Computed values

BaPtP in P213, r2SCAN structure
functional: r²SCAN + spin-orbit coupling
Sharvin conductance per unit area through the (001) plane: 0.125 ×10¹⁵ S/m²
Sharvin conductance per unit area through the (110) plane: 0.127 ×10¹⁵ S/m²
Sharvin conductance per unit area through the (111) plane: 0.129 ×10¹⁵ S/m²

cubic ruthenium aluminide in Pm-3m, cobalt on an aluminum site at an antiphase domain boundary lying on (110), R = 1/2[1-11], after in-plane sliding away from the ideal structure
functional: RPBE on r²SCAN geometries
remark: not checked against measurements
ΔE_seg (site adjacent to the fault plane, nearest position, negative = segregation favored): -0.243 eV

non-crystalline In–Ga–Zn oxide with [In]:[Ga]:[Zn] = 1:1:2, Zn atom (bonded to 4 O at 1.93 to 2.03 Å), no defects, quench #1
functional: HSE06 on r²SCAN geometries
remark: such values missed their lab check; a learned potential made the glass
⁶⁷Zn quadrupolar coupling constant C_Q: 13.7 MHz

reaction HI* → H* + I* on Al-terminated θ-CuAl2(001) precovered with 13.7 O per nm², 1.46 nm² of surface per periodic cell
functional: rev-vdW-DF2
remark: not checked against measurements; the surface itself rearranges; the layer rearranges into a lower form than its reference; an adsorbed state may be short-lived; the layer has a lower arrangement that the search missed; may include a further rebuilding of the surface
reaction energy at infinite separation of the adsorbed species: -2.49 eV